crystal	case	functional	remark	result
perovskite-type SrTiO3/SrZrO3 superlattice with (110) interfaces	1 and 3 cation planes in turn, stress-free, space group P21, pseudocubic axes a ≤ b	LDA	not checked against measurements; omits the quantum motion that keeps real SrTiO3 non-polar	mean polar off-centring of titanium along the a axis 0.000 Å; average polar displacement of Ti along b 0.000 Å; average polar displacement of Ti along c 0.163 Å
anatase TiO2 co-doped with 2 Zn and 4 Sb on Ti sites per 12 formula units	lowest arrangement found, stress-free, space group Cc, the ideal anatase cell's axes a ≤ b	PBEsol	not checked against measurements; includes local shifts around the defects	mean polar off-centring of titanium along the a axis 0.000 Å; average polar displacement of Ti along b 0.002 Å; average polar displacement of Ti along c 0.014 Å; formal-charge ionic polarization 2.0 μC/cm2